DFT results

When H interstitial near the SiO2–Si(111) interface (5.2 Å from interface 1 in a-SiO2, bonded to 1 H for q = +1 and to 1 H for q = -1) is calculated with DFT-r2SCAN (remark: one site in one model; its rebonding leaves an atom further out short of a bond; the defect moves or rebonds away from this site; the same calculation in HSE06 missed its lab check), the transition level above valence band of Si (0/-1) is 0.73 eV. When a Si vacancy near the interface of HfO2/SiO2 on Si (110) (SiO2/Si(110) interface 1 at the upper face of the Si, 6.5 Å deep in Si, site with Si coordination number 4) is calculated with DFT-HSE06 (remark: one site in one model; a nearby site is lower; a lower state of another sort isn't counted; this method missed its lab check), the transition level above valence band of Si (-1/-2) is 0.95 eV, the transition level below conduction band of Si (-1/-2) is 0.18 eV, the transition level above valence band of amorphous SiO2 (-1/-2) is 4.50 eV, the transition level below conduction band of amorphous SiO2 (-1/-2) is 2.97 eV, the transition level above valence band of amorphous HfO2 (-1/-2) is 3.82 eV and the transition level below conduction band of amorphous HfO2 (-1/-2) is 1.73 eV.